First-principles data

Formula  Space group  Case  Method  Remark  Maximum saddle-point energy along the path, referenced to the guest atom on a substitutional site [eV]
titanium (Ti)  P6_3/mmc  zinc hopping between interstitial positions  PBEsol on r2SCAN geometries  the same calculation in r2SCAN missed its lab check  2.69